Calculated properties

orthorhombic Rb2AgTaS4 (Fddd, #70), (010) facet, film thickness 10.1 Å
functional: HSE06
mean NN distance: 2.564 Å
distance between the top and bottom atomic planes of the slab: 9.325 Å
minimum distance between any two atoms: 2.270 Å

BaAg2HfSe4 (I222), (010) surface, 11.4 Å film
functional: PET-MAD-S 1.6 (machine-learned potential)
specific surface energy: 0.26 J m-2